{"formula": "a-InGaZnO4 (low density, 5.53 g/cc)", "case": "O atom (neighbours Ga at 1.82 Å (which has 3 O), In at 2.18 Å (5 O), In at 2.18 Å (6 O); 3.13 Å from the defect) at an O vacancy (charge +1; the missing O was bonded to 3 In and 1 Ga; nearest metals In at 1.7 Å, Ga at 2.0 Å, In at 2.5 Å, In at 2.5 Å and Zn at 3.3 Å)", "xc": "r²SCAN", "remark": "a learned potential made the glass; this form is never the stable one in HSE06", "atomic s spin population ρ_s in the PAW sphere [electrons]": 0.004, "p component of the local spin magnetization in the PAW sphere [electrons]": 0.056}
{"formula": "amorphous In-Zn oxide (In:Zn = 1:1)", "case": "In atom (neighbours O at 2.06, 2.09, 2.11, 2.11 and 2.29 Å; nearest metal Zn at 3.10 Å; 2.42 Å from the defect) at an O vacancy (charge +1; the missing O was bonded to 3 In; nearest metals In at 2.2 Å, In at 2.2 Å, In at 2.4 Å, Zn at 3.2 Å and Zn at 3.4 Å)", "xc": "LAK on r2SCAN geometries", "remark": "a learned potential made the glass; it may ionize in a larger cell; this form is never the stable one in HSE06", "atomic s spin population ρ_s in the PAW sphere [electrons]": 0.004, "p component of the local spin magnetization in the PAW sphere [electrons]": 0.002, "d component of the site-projected spin magnetisation (PAW sphere) [electrons]": 0.003}
{"formula": "amorphous In-Ga-Zn oxide (In:Ga:Zn = 2:1:2)", "case": "O atom (neighbours Ga at 1.86 Å (which has 4 O), Ga at 1.86 Å (3 O), In at 2.18 Å (6 O); 5.42 Å from the defect) at an O vacancy holding one H (charge 0; as H on metal; the missing O was bonded to 2 In and 2 Zn; nearest metals Zn at 1.9 Å, In at 2.1 Å, In at 2.3 Å, Zn at 2.4 Å and Ga at 2.7 Å)", "xc": "LAK on r2SCAN geometries", "remark": "a learned potential made the glass; it may ionize in a larger cell; this form is never the stable one in HSE06", "atomic s spin population ρ_s in the PAW sphere [electrons]": 0.007, "p component of the local spin magnetization in the PAW sphere [electrons]": 0.061}
{"formula": "amorphous In-Zn oxide (In:Zn = 2:1)", "case": "In atom (neighbours O at 2.05, 2.13, 2.18, 2.19 and 2.19 Å; nearest metal In at 3.03 Å; 2.13 Å from the defect) at an O vacancy (charge +1; the missing O was bonded to 3 In; nearest metals In at 2.0 Å, In at 2.1 Å, In at 2.9 Å, In at 3.2 Å and In at 3.7 Å)", "xc": "r²SCAN", "remark": "a learned potential made the glass; it may ionize in a larger cell; this form is never the stable one in HSE06", "atomic s spin population ρ_s in the PAW sphere [electrons]": 0.012, "p component of the local spin magnetization in the PAW sphere [electrons]": 0.004, "d component of the site-projected spin magnetisation (PAW sphere) [electrons]": 0.002}
{"formula": "amorphous multicomponent oxide with In, Ga and Zn cations in a mole ratio of 1:3:6", "case": "O atom (neighbours Zn at 1.90 Å (which has 4 O), Zn at 1.94 Å (4 O), Zn at 1.99 Å (4 O), Zn at 2.27 Å (4 O); 2.21 Å from the defect) at an O vacancy (charge +1; the missing O was bonded to 1 Ga and 3 Zn; nearest metals Zn at 1.7 Å, Zn at 2.0 Å, Zn at 2.6 Å, Ga at 2.7 Å and Ga at 3.4 Å)", "xc": "HSE06 on r2SCAN geometries", "remark": "a learned potential made the glass; this form is never the stable one in HSE06", "atomic s spin population ρ_s in the PAW sphere [electrons]": 0.008, "p component of the local spin magnetization in the PAW sphere [electrons]": 0.036}
{"formula": "amorphous In-Zn-O with In:Zn = 1:3", "case": "O atom (neighbours Zn at 1.95 Å (which has 4 O), Zn at 1.97 Å (4 O), Zn at 1.98 Å (4 O), Zn at 2.00 Å (5 O); 2.35 Å from the defect) at interstitial H (charge 0; as H on metal; nearest metals Zn at 1.7 Å, Zn at 1.8 Å, Zn at 2.8 Å, Zn at 2.9 Å and In at 2.9 Å)", "xc": "HSE06 on r2SCAN geometries", "remark": "a learned potential made the glass; the structure isn't a minimum in HSE06; this form is never the stable one in HSE06", "atomic s spin population ρ_s in the PAW sphere [electrons]": 0.005, "p component of the local spin magnetization in the PAW sphere [electrons]": 0.143}
{"formula": "amorphous In2O3", "case": "In atom (neighbours O at 2.09, 2.10, 2.16 and 2.18 Å; nearest metal In at 3.31 Å; 1.98 Å from the defect) with the most spin in its sphere at an O vacancy (charge +1; the missing O was bonded to 4 In; nearest metals In at 2.0 Å, In at 2.2 Å, In at 2.3 Å, In at 2.7 Å and In at 3.4 Å)", "xc": "r²SCAN", "remark": "a learned potential made the glass; it may ionize in a larger cell; this form is never the stable one in HSE06", "atomic s spin population ρ_s in the PAW sphere [electrons]": 0.057, "p component of the local spin magnetization in the PAW sphere [electrons]": 0.044, "d component of the site-projected spin magnetisation (PAW sphere) [electrons]": 0.008}
{"formula": "amorphous In-Ga-Zn oxide (In:Ga:Zn = 3:1:1)", "case": "Zn atom (neighbours O at 1.97, 2.00, 2.10 and 2.18 Å; H at 1.70 Å; nearest metal In at 3.16 Å; 1.7 Å from the defect) at interstitial H (charge 0; as H on metal; nearest metals Zn at 1.7 Å, Zn at 2.0 Å, In at 2.9 Å, In at 3.0 Å and In at 3.2 Å)", "xc": "r²SCAN", "remark": "a learned potential made the glass; the structure isn't a minimum in HSE06; this form is never the stable one in HSE06", "atomic s spin population ρ_s in the PAW sphere [electrons]": 0.005, "p component of the local spin magnetization in the PAW sphere [electrons]": 0.021, "d component of the site-projected spin magnetisation (PAW sphere) [electrons]": 0.062}
{"formula": "amorphous Ga-Zn-O with Ga:Zn = 1:1", "case": "Ga atom (neighbours O at 1.80, 1.84 and 1.86 Å; nearest metal Zn at 2.84 Å; 2.02 Å from the defect) with the most spin in its sphere at an O vacancy (charge +1; the missing O was bonded to 2 Ga and 2 Zn; nearest metals Zn at 1.9 Å, Ga at 2.0 Å, Ga at 2.5 Å, Zn at 2.6 Å and Zn at 3.1 Å)", "xc": "HSE06 on r2SCAN geometries", "remark": "a learned potential made the glass; this form is never the stable one in HSE06", "atomic s spin population ρ_s in the PAW sphere [electrons]": 0.046, "p component of the local spin magnetization in the PAW sphere [electrons]": 0.073, "d component of the site-projected spin magnetisation (PAW sphere) [electrons]": 0.017}
{"formula": "amorphous In-Ga-Zn oxide (In:Ga:Zn = 1:3:2)", "case": "Ga atom (neighbours O at 1.83, 1.85, 1.95 and 1.96 Å; nearest metal Zn at 2.91 Å; 7.13 Å from the defect) at an O vacancy holding one H (charge 0; as H on metal; the missing O was bonded to 2 Ga and 1 Zn; nearest metals Ga at 1.9 Å, Zn at 1.9 Å, Ga at 2.5 Å, Ga at 3.2 Å and In at 3.4 Å)", "xc": "r²SCAN", "remark": "a learned potential made the glass; this form is never the stable one in HSE06", "atomic s spin population ρ_s in the PAW sphere [electrons]": 0.002, "p component of the local spin magnetization in the PAW sphere [electrons]": 0.002, "d component of the site-projected spin magnetisation (PAW sphere) [electrons]": 0.000}
{"formula": "amorphous In-Ga-Zn oxide (In:Ga:Zn = 3:1:2)", "case": "Ga atom (neighbours O at 1.83, 1.85 and 1.86 Å; nearest metal Ga at 3.10 Å; 1.73 Å from the defect) with the most spin in its sphere at an O vacancy (charge +1; the missing O was bonded to 2 In and 1 Ga; nearest metals Ga at 1.7 Å, In at 2.1 Å, In at 2.4 Å, Ga at 3.4 Å and Zn at 3.5 Å)", "xc": "r²SCAN", "remark": "a learned potential made the glass; this form is never the stable one in HSE06", "atomic s spin population ρ_s in the PAW sphere [electrons]": 0.090, "p component of the local spin magnetization in the PAW sphere [electrons]": 0.094, "d component of the site-projected spin magnetisation (PAW sphere) [electrons]": 0.006}
{"formula": "amorphous In-Zn-O with In:Zn = 1:2", "case": "In atom (neighbours O at 2.07, 2.13, 2.14, 2.16 and 2.31 Å; nearest metal Zn at 3.04 Å; 4.37 Å from the defect) at an O vacancy (charge +1; the missing O was bonded to 3 Zn; nearest metals Zn at 1.7 Å, Zn at 1.8 Å, Zn at 2.1 Å, Zn at 2.9 Å and Zn at 3.2 Å)", "xc": "HSE06 on r2SCAN geometries", "remark": "a learned potential made the glass; it may ionize in a larger cell; this form is never the stable one in HSE06", "atomic s spin population ρ_s in the PAW sphere [electrons]": 0.003, "p component of the local spin magnetization in the PAW sphere [electrons]": 0.001, "d component of the site-projected spin magnetisation (PAW sphere) [electrons]": 0.000}
{"formula": "amorphous In-Ga-Zn oxide (In:Ga:Zn = 2:1:3)", "case": "In atom (neighbours O at 2.08, 2.13, 2.13, 2.15, 2.16 and 2.56 Å; nearest metal Zn at 2.99 Å; 4.53 Å from the defect) at an O vacancy holding one H (charge 0; as H on metal; the missing O was bonded to 1 In and 3 Zn; nearest metals Zn at 1.9 Å, Zn at 2.2 Å, In at 2.2 Å, Zn at 2.4 Å and Zn at 3.2 Å)", "xc": "r²SCAN", "remark": "a learned potential made the glass; it may ionize in a larger cell; this form is never the stable one in HSE06", "atomic s spin population ρ_s in the PAW sphere [electrons]": 0.003, "p component of the local spin magnetization in the PAW sphere [electrons]": 0.003, "d component of the site-projected spin magnetisation (PAW sphere) [electrons]": 0.001}
{"formula": "amorphous form of Ga2O3", "case": "O atom (neighbours Ga at 1.84 Å (which has 4 O), Ga at 1.95 Å (4 O), Ga at 2.06 Å (5 O); 3.09 Å from the defect) at an O vacancy holding one H (charge 0; as H on metal; the missing O was bonded to 3 Ga; nearest metals Ga at 1.6 Å, Ga at 2.0 Å, Ga at 2.1 Å, Ga at 3.3 Å and Ga at 3.4 Å)", "xc": "r²SCAN", "remark": "a learned potential made the glass; this form is never the stable one in HSE06", "atomic s spin population ρ_s in the PAW sphere [electrons]": 0.006, "p component of the local spin magnetization in the PAW sphere [electrons]": 0.038}
{"formula": "amorphous multicomponent oxide with In, Ga and Zn cations in a mole ratio of 1:2:1", "case": "Ga atom (neighbours O at 1.81, 1.84 and 1.86 Å; nearest metal Zn at 2.86 Å; 3.18 Å from the defect) with the most spin in its sphere at an O vacancy holding one H (charge 0; as H on metal; the missing O was bonded to 1 In, 1 Ga and 1 Zn; nearest metals Ga at 1.8 Å, In at 2.1 Å, Zn at 2.5 Å, Ga at 2.9 Å and Zn at 3.1 Å)", "xc": "LAK on r2SCAN geometries", "remark": "a learned potential made the glass; it may ionize in a larger cell; this form is never the stable one in HSE06", "atomic s spin population ρ_s in the PAW sphere [electrons]": 0.059, "p component of the local spin magnetization in the PAW sphere [electrons]": 0.080, "d component of the site-projected spin magnetisation (PAW sphere) [electrons]": 0.014}
{"formula": "amorphous In-Ga-Zn oxide (In:Ga:Zn = 5:1:6)", "case": "In atom (neighbours O at 2.13, 2.15, 2.15, 2.20, 2.22 and 2.42 Å; nearest metal Zn at 3.02 Å; 4.27 Å from the defect) at an O vacancy (charge +1; the missing O was bonded to 1 In, 1 Ga and 2 Zn; nearest metals Zn at 1.8 Å, Zn at 1.8 Å, In at 2.6 Å, Ga at 2.9 Å and Zn at 3.5 Å)", "xc": "LAK on r2SCAN geometries", "remark": "a learned potential made the glass; it may ionize in a larger cell; this form is never the stable one in HSE06", "atomic s spin population ρ_s in the PAW sphere [electrons]": 0.002, "p component of the local spin magnetization in the PAW sphere [electrons]": 0.000, "d component of the site-projected spin magnetisation (PAW sphere) [electrons]": 0.000}
{"formula": "amorphous multicomponent oxide with In, Ga and Zn cations in a mole ratio of 1:1:2", "case": "O atom (neighbours Ga at 1.85 Å (which has 3 O), Zn at 2.00 Å (4 O), Zn at 2.12 Å (5 O), In at 2.26 Å (6 O); 3.03 Å from the defect) at an O vacancy (charge +1; the missing O was bonded to 2 In, 1 Ga and 1 Zn; nearest metals Ga at 1.9 Å, In at 2.1 Å, Zn at 2.5 Å, In at 2.7 Å and Ga at 3.0 Å)", "xc": "HSE06 on r2SCAN geometries", "remark": "a learned potential made the glass; this form is never the stable one in HSE06", "atomic s spin population ρ_s in the PAW sphere [electrons]": 0.005, "p component of the local spin magnetization in the PAW sphere [electrons]": 0.039}
{"formula": "amorphous Ga-Zn-O with Ga:Zn = 5:1", "case": "H atom (neighbours Ga at 1.67 Å (which has 4 O), Ga at 1.94 Å (4 O); nearest O at 2.43 and 2.52 Å) at an O vacancy holding two H (charge +1; as one H on metal and a hydroxyl; the missing O was bonded to 3 Ga; nearest metals Ga at 1.8 Å, Ga at 1.9 Å, Ga at 2.3 Å, Zn at 2.8 Å and Ga at 3.0 Å)", "xc": "HSE06 on r2SCAN geometries", "remark": "a learned potential made the glass; this form is never the stable one in HSE06", "atomic s spin population ρ_s in the PAW sphere [electrons]": 0.005}
{"formula": "amorphous Ga-Zn oxide (Ga:Zn = 1:2)", "case": "Zn atom (neighbours O at 1.94, 1.96 and 1.97 Å; nearest metal Zn at 2.67 Å; 1.73 Å from the defect) at an O vacancy (charge +1; the missing O was bonded to 4 Zn; nearest metals Zn at 1.7 Å, Zn at 1.7 Å, Zn at 2.2 Å, Zn at 3.2 Å and Zn at 3.3 Å)", "xc": "HSE06 on r2SCAN geometries", "remark": "a learned potential made the glass; the structure isn't a minimum in HSE06; this form is never the stable one in HSE06", "atomic s spin population ρ_s in the PAW sphere [electrons]": 0.059, "p component of the local spin magnetization in the PAW sphere [electrons]": 0.062, "d component of the site-projected spin magnetisation (PAW sphere) [electrons]": 0.010}
{"formula": "amorphous Ga-Zn-O with Ga:Zn = 1:5", "case": "O atom (neighbours Ga at 1.83 Å (which has 3 O), Zn at 1.99 Å (4 O), Zn at 2.17 Å (5 O), Zn at 2.29 Å (5 O); 2.86 Å from the defect) at an O vacancy (charge +1; the missing O was bonded to 1 Ga and 3 Zn; nearest metals Ga at 1.5 Å, Zn at 1.9 Å, Zn at 2.2 Å, Zn at 2.3 Å and Zn at 3.4 Å)", "xc": "r²SCAN", "remark": "a learned potential made the glass; this form is never the stable one in HSE06", "atomic s spin population ρ_s in the PAW sphere [electrons]": 0.004, "p component of the local spin magnetization in the PAW sphere [electrons]": 0.070}
{"formula": "amorphous Ga-Zn-O with Ga:Zn = 2:1", "case": "Ga atom (neighbours O at 1.85, 1.86 and 1.92 Å; nearest metal Ga at 3.02 Å; 1.77 Å from the defect) with the most spin in its sphere at an O vacancy (charge +1; the missing O was bonded to 2 Ga and 2 Zn; nearest metals Ga at 1.8 Å, Zn at 2.1 Å, Ga at 2.4 Å, Zn at 2.5 Å and Ga at 3.4 Å)", "xc": "r²SCAN", "remark": "a learned potential made the glass; this form is never the stable one in HSE06", "atomic s spin population ρ_s in the PAW sphere [electrons]": 0.156, "p component of the local spin magnetization in the PAW sphere [electrons]": 0.128, "d component of the site-projected spin magnetisation (PAW sphere) [electrons]": 0.000}